formula  symmetry  functional  computed band-gap energy [eV]
CsSeS₃  P1  HSE  2.09